LAK on r²SCAN geometries run on a-InGaZnO (In:Ga:Zn = 10:1:1), H atom (of a hydroxyl; nearest O at 0.971 and 2.00 Å; its O has In at 2.19 Å (which has 6 O), In at 2.19 Å (7 O), In at 2.40 Å (6 O)) at interstitial H (charge -1; as a hydroxyl; nearest metals Ga at 2.4 Å, In at 2.4 Å, Zn at 2.6 Å, In at 2.8 Å and In at 3.1 Å) (remark: such values missed their lab check, which had only other elements; a learned potential made the glass; metals trap two of the electrons, and in HSE06 such forms are almost never as stable as charge +1; includes a lasting rearrangement of the glass) finished: quadrupole coupling C_Q of ²H = 0.272 MHz, field-gradient asymmetry η = 0.06
r2SCAN run on InGaZnO4 (amorphous, low density, 4.75 g/cm³), H atom (neighbours Ga at 1.57 Å (which has 3 O), In at 2.17 Å (4 O); nearest O at 2.62 and 2.69 Å; H at 2.27 Å) at an O vacancy holding two H (charge 0; as two H on metals; the missing O was bonded to 2 In and 1 Ga; nearest metals Ga at 1.9 Å, In at 2.3 Å, In at 2.3 Å, In at 3.5 Å and Zn at 4.0 Å) (remark: such values missed their lab check, which had only other elements; a learned potential made the glass) finished: quadrupole coupling C_Q of ²H = 0.073 MHz, field-gradient asymmetry η = 0.27